[PBEsol on r2SCAN geometries] an extra Ge atom in amorphous Ta50Si20N30, relaxed from the largest voids, mean over sites (remark: the same calculation in r2SCAN missed its lab check; a learned potential made the glass; the glass settled further at some sites; single hops understate the barrier to diffusion): min E_m (single hop) = 1.54 eV, saddle-point energy of the lowest-barrier hop relative to bulk Ge = 2.17 eV
[DFT-LDA] polar Pca2₁ phase of HfO2 with 6.25 cat.% Y and compensating vacancies on 1.56% of O sites, clamped to the polar phase's (001) plane at -2% biaxial strain, in its own lowest orientation, one quasi-random Hf30Y2O63 cell (remark: not checked against measurements): total energy difference with respect to the Pca2_1 ferroelectric film = -25.2 meV per formula unit
[r2SCAN+rVV10] HBr on the bare silver (111) surface, coverage 0.87 per nm², intact: minimum Br-Ag distance between adsorbate Br and surface Ag = 3.29 Å, maximum adsorption-induced Br–H bond length change = 0.038 Å
[PBEsol on HSE06 geometries] monoclinic ZrO2, complex formed by a lanthanum dopant on a zirconium site and hydrogen in an interstitial position, charge -1, spin 1/2, about C1 symmetry, nucleus: Zr with 7 O at 2.04 to 2.26 Å, 3.34 Å from the atom with the most spin (remark: hardly checked against measurements for such a metal; this charge is never the stable one; the orbital term is left out, and may be large; the isotropic part lacks core polarization): ⁹¹Zr dipolar hyperfine term T (A∥ = a_iso + 2T) = -2.13 MHz
[harmonic transition-state theory on rev-vdW-DF2] the reaction cyclo[C(CH3)(SiH2)CHCHCHCH]* → (MeCp)* + SiH2* on Si-terminated HfSi(210) (axes b < c < a) (remark: this method missed its lab check on barriers): log10 of the forward rate constant in s⁻¹ at 200 °C = 10.0, log10 of the forward rate constant in s⁻¹ at 300 °C = 10.8, log10 of the forward rate constant in s⁻¹ at 400 °C = 11.3, log10 of the reverse reaction rate per site in s⁻¹ at unit coverages and 300 °C = 2.9
[r2SCAN+rVV10] α-cristobalite SiO2(101) with 4.9 single silanols per nm², C atom (in C9H21O3Ti; bonded to H, O and 2 C; one of 3 alike) of the adsorbed product of the step O-SiMe3* + Ti(OiPr)4 → O-Ti(OiPr)3* + SiMe3(OiPr) (earlier: SiMe3(NMe2) binds at O-H and loses NMe2 as HNMe2), coverage 0.61 per nm² (remark: the product may have lower forms): C–H bond length = 1.10 Å, C–O bond length = 1.44 Å, bonded C–C distance = 1.52 Å, height h above the top non-H atom of the adsorbate-free slab = 2.5 Å
[LAK on r2SCAN geometries] amorphous indium zinc oxide with an atomic In:Zn ratio of 2:1, Zn atom (bonded to 4 O; 3.29 Å from the defect) at interstitial H (charge +1; as a hydroxyl; nearest metals In at 2.6 Å, In at 2.7 Å, In at 3.0 Å, In at 3.1 Å and In at 3.1 Å) (remark: such values missed their lab check; a learned potential made the glass; includes a lasting rearrangement of the glass): electric quadrupole interaction constant C_Q(⁶⁷Zn) = -32.3 MHz
[PBE0-D3(BJ)/SMD//B3LYP-D4] H3O⁺-assisted hydrolysis of the Nb–N bond of NbO(OH)2-NHNbO(OH)2 (a model cluster for the oxidized niobium nitride surface) in water, 3 further explicit waters, etchant at 1 mol/L, hydrolysis (remark: this method missed its lab check; the change with temperature is unreliable; the metal has fewer neighbors than in many solids, so may react far more easily than its film; the metal may hold too few waters; ωB97M-V's barriers on metals are below measured ones; forms with a further bridge, which can be much lower, were left out): log10 of the Eyring rate constant per bond (s⁻¹) at 80 °C and 1 M etchant = 9.8, log10 of the Eyring rate constant per bond (s⁻¹) at 160 °C and 1 M etchant = 10.6
[r2SCAN molecular dynamics] aluminum (111) (clean starting surface, added fluorine coverage 7.3 nm⁻²), recoil ejection of F from the surface, kick along the outward normal to the F atom, which has 1 F-Al bond to the surface and is outermost, 0.83 nm² cell at 0 K (remark: this method missed its lab check on differences between elements' cohesive energies; from the kinematics of one elastic head-on hit from behind, so not a sputtering threshold): He ion energy required to give the threshold recoil in a head-on elastic collision = 14.2 eV, Ne ion energy required to give the threshold recoil in a head-on elastic collision = 8.18 eV, Ar ion energy required to give the threshold recoil in a head-on elastic collision = 9.35 eV, Kr ion energy required to give the threshold recoil in a head-on elastic collision = 13.6 eV, Xe ion energy required to give the threshold recoil in a head-on elastic collision = 18.5 eV, threshold incident electron energy E_th for knock-on ejection = 66.4 keV
[RPBE] H diffusion along the Σ5(310)[001] STGB in fcc Cu (remark: the same calculation in r2SCAN missed its lab check): substitutional hydrogen energy relative to the most stable hydrogen state there = 0.50 eV, interstitial hydrogen energy relative to the most stable hydrogen state there = 0.00 eV
[HSE06 + one-dimensional multiphonon theory] cubic In2O3, indium–oxygen divacancy, on the In site with 6 O neighbours at a mean 2.19 Å, net spin 1 μB at charge +2 and 0 μB at charge +1 (remark: one charge is never the lowest (negative U); a lower electronic state was found; other routes probably dominate; such values missed their lab check badly, and real capture can be far faster): σ_n(T = 300 K) for direct multiphonon capture of an electron at a defect of charge +2 = 1.5e-17 cm², σ_n(T = 150 K) for direct multiphonon capture of an electron at a defect of charge +2 = 1.9e-17 cm², σ_n(T = 450 K) for direct multiphonon capture of an electron at a defect of charge +2 = 1.2e-17 cm², direct multiphonon electron capture coefficient at 300 K for the defect in charge state +2 = 3.7e-10 cm³/s, E_a of the electron capture cross section around 300 K, defect initially in charge state +2 = -0.01 eV
[HSE06 + transition-state theory with a kT/h prefactor] SiO2 on Si0.75Ge0.25(110) strained to Si, Si dangling bond (backed by three Si, a centre of the Pb family) near the interface, 0.7 Å into the Si0.75Ge0.25 from interface 2, total charge 0, reaction: Si-H + HF → Si-F + H2 (remark: one path at one site in one model; an end point may not be fully relaxed; the products have a lower arrangement; not checked against measurements): log10 of the ZPE-corrected reverse rate constant in s⁻¹ at 125 °C = -2.8, log10 of the ZPE-corrected reverse rate constant in s⁻¹ at 400 °C = 3.9
[G0W0@ωB97X-D3(BJ)//ωB97X-D3(BJ)] gaseous SiH2(NHtBu), name: (tert-butylamido)dihydridosilicon (remark: not checked against measurements): binding energy of occupied level 1, counted from the highest, with levels of like energy grouped = 7.4 eV, binding energy of occupied level 2, counted from the highest, with levels of like energy grouped = 9.5 eV, binding energy of occupied level 3, counted from the highest, with levels of like energy grouped = 10.3 eV, binding energy of occupied level 4, counted from the highest, with levels of like energy grouped = 11.8 eV, binding energy of occupied level 5, counted from the highest, with levels of like energy grouped = 11.9 eV, binding energy of occupied level 6, counted from the highest, with levels of like energy grouped = 12.2 eV
[HSE06 on r2SCAN geometries] amorphous gallium zinc oxide with an atomic Ga:Zn ratio of 1:1, Zn atom (with a share of the trapped electrons; neighbours O at 2.02, 2.06 and 2.09 Å; nearest metal Ga at 2.52 Å; 1.53 Å from the defect) at an O vacancy (charge 0; the missing O was bonded to 2 Ga and 1 Zn; nearest metals Zn at 1.5 Å, Ga at 1.6 Å, Ga at 2.5 Å, Zn at 3.0 Å and Ga at 3.3 Å) (remark: such values missed their lab check; a learned potential made the glass): electric quadrupole interaction constant C_Q(⁶⁷Zn) = -16.5 MHz, EFG asymmetry parameter η = 0.41
[PBEsol on r2SCAN geometries] rearranged form of amorphous HfO2 with F, then modified (added HF: 1.7 per nm²), recoil ejection of HfF5 from the surface, kick along the outward normal to the group HfF5 as a whole with ligands that it shared with its neighbours, which has 1 Hf-O and 4 F-Hf bonds to the surface and whose Hf lies 1.84 Å below the highest atom, 1.19 nm² cell at 0 K (remark: not checked against measurements; a learned potential made the glass): energy to remove a neutral HfF5 fragment to infinity without any relaxation = 13.46 eV
[rev-vdW-DF2] SiFCH3(a) → CH3(a) + SiF(a), CoSi2(110), Co/Si termination: d_TS(C-Si), breaking bond = 2.40 Å, abs(ν_imag) at the TS, rigid slab = 183 cm⁻¹, net Bader charge of the adsorbate at the transition state = -0.11 e, ZPVE correction to the forward barrier height = -0.02 eV